Computed values

Compound & Symmetry & Theory & Remark & Formation energy from the elements [eV per atom] & expt. \\
\hline
PdCu$_7$ & Fm-3m, #225 & PBEsol & - & -0.04 & - \\
NbRh$_2$ & Cmmm, #65 & r2SCAN & - & -0.55 & - \\
Na$_2$LiTlI$_4$ & Cmmm, #65 & PET-MAD-S 1.6+D3(BJ) (machine-learned potential) & - & -1.46 & - \\
Pb$_2$CdSnTe$_4$ & P2/m, #10 & BEEF-vdW & - & -0.35 & - \\
In2Al2AsBi3 & P3m1 & PBEsol & - & 0.03 & - \\
CaSnN2 & I-42d & HSE06 & - & -0.39 & - \\
NbReS$_3$Se & P3m1, #156 & rVV10 & - & -0.72 & - \\
BaSr$_4$Ca & P4/mmm, #123 & SCAN+rVV10 & - & 0.01 & - \\
RuS$_2$ (ruthenium disulfide) & P4$_2$/mnm, #136 & PBEsol & - & -0.37 & RuS2 (Pa-3): formation enthalpy = -48.1 kcal/mol (298 K) \\
Zr$_2$NbN$_3$ & Immm, #71 & MACE-MPA-0 (machine-learned potential) & - & -1.49 & - \\
Ba$_2$NiGe & R3m, #160 & r2SCAN+rVV10 & - & -0.39 & - \\
Sn7Ge3Pb2 & P3m1 & rVV10 & doubtful: it includes the strain energy of another functional's geometry & 0.11 & - \\